{"compound": "AlZnLa2", "space_group": "Fm-3m", "method": "r²SCAN", "interband contribution to ε2 at 0.5 eV": 64, "interband contribution to ε2 at 0.75 eV": 29, "interband contribution to ε2 at 1 eV": 39, "interband contribution to ε2 at 1.25 eV": 38, "interband contribution to ε2 at 1.5 eV": 34, "interband contribution to ε2 at 2 eV": 24}
{"compound": "Pt3Sb2", "space_group": "Ibam", "method": "r²SCAN", "interband contribution to ε2 at 0.5 eV": 49, "interband contribution to ε2 at 0.75 eV": 45, "interband contribution to ε2 at 1 eV": 40, "interband contribution to ε2 at 1.25 eV": 36, "interband contribution to ε2 at 1.5 eV": 33, "interband contribution to ε2 at 2 eV": 19}
{"compound": "Sr2InAl7", "space_group": "P-4m2", "method": "r²SCAN", "interband contribution to ε2 at 3 eV": 21, "interband contribution to ε2 at 5 eV": 3.7}
{"compound": "Nb3CSb", "space_group": "Cmcm", "method": "r²SCAN", "interband contribution to ε2 at 0.5 eV": 70, "interband contribution to ε2 at 0.75 eV": 52, "interband contribution to ε2 at 1 eV": 40, "interband contribution to ε2 at 1.25 eV": 34, "interband contribution to ε2 at 1.5 eV": 27, "interband contribution to ε2 at 2 eV": 20}
{"compound": "ZnPdTiMg", "space_group": "F-43m", "method": "r²SCAN", "interband contribution to ε2 at 0.5 eV": 34, "interband contribution to ε2 at 0.75 eV": 72, "interband contribution to ε2 at 1 eV": 51, "interband contribution to ε2 at 1.25 eV": 28, "interband contribution to ε2 at 1.5 eV": 22, "interband contribution to ε2 at 2 eV": 14}
{"compound": "SnPt3Sc4", "space_group": "R-3m", "method": "r²SCAN", "interband contribution to ε2 at 3 eV": 10, "interband contribution to ε2 at 5 eV": 13}
{"compound": "Cu2AgIn", "space_group": "Fm-3m", "method": "r²SCAN", "interband contribution to ε2 at 0.5 eV": 8.6, "interband contribution to ε2 at 0.75 eV": 2.3, "interband contribution to ε2 at 1 eV": 0.97, "interband contribution to ε2 at 1.25 eV": 0.53, "interband contribution to ε2 at 1.5 eV": 0.33, "interband contribution to ε2 at 2 eV": 0.17}
{"compound": "Bi2PdSr", "space_group": "P4/nmm", "method": "r2SCAN+rVV10", "interband contribution to ε2 at 0.5 eV": 72, "interband contribution to ε2 at 0.75 eV": 44, "interband contribution to ε2 at 1 eV": 17, "interband contribution to ε2 at 1.25 eV": 14, "interband contribution to ε2 at 1.5 eV": 9.1, "interband contribution to ε2 at 2 eV": 6.6}
{"compound": "RuNiCrMo", "space_group": "Pmmm", "method": "r²SCAN", "interband contribution to ε2 at 3 eV": 28, "interband contribution to ε2 at 5 eV": 9.7}
{"compound": "Mo2SrSi2C", "space_group": "P4/mmm", "method": "r²SCAN", "interband contribution to ε2 at 3 eV": 12, "interband contribution to ε2 at 5 eV": 8.0}
{"compound": "Hf2ZrN", "space_group": "Pnna", "method": "r²SCAN", "interband contribution to ε2 at 0.5 eV": 54, "interband contribution to ε2 at 0.75 eV": 43, "interband contribution to ε2 at 1 eV": 34, "interband contribution to ε2 at 1.25 eV": 24, "interband contribution to ε2 at 1.5 eV": 21, "interband contribution to ε2 at 2 eV": 18}
{"compound": "Al2Pd6Ti", "space_group": "C2/m", "method": "r²SCAN", "interband contribution to ε2 at 3 eV": 13, "interband contribution to ε2 at 5 eV": 6.5}
{"compound": "Cs2InBi2", "space_group": "C2/m", "method": "r2SCAN+rVV10", "interband contribution to ε2 at 3 eV": 11, "interband contribution to ε2 at 5 eV": 5.1}
{"compound": "NbVMoFe", "space_group": "F-43m", "method": "r²SCAN", "interband contribution to ε2 at 0.5 eV": 57, "interband contribution to ε2 at 0.75 eV": 66, "interband contribution to ε2 at 1 eV": 58, "interband contribution to ε2 at 1.25 eV": 46, "interband contribution to ε2 at 1.5 eV": 38, "interband contribution to ε2 at 2 eV": 30}
{"compound": "osmium ditelluride", "space_group": "Pa-3", "method": "r²SCAN", "interband contribution to ε2 at 3 eV": 17, "interband contribution to ε2 at 5 eV": 17}
{"compound": "SnPtSc4O", "space_group": "Cmcm", "method": "r²SCAN", "interband contribution to ε2 at 3 eV": 11, "interband contribution to ε2 at 5 eV": 8.5}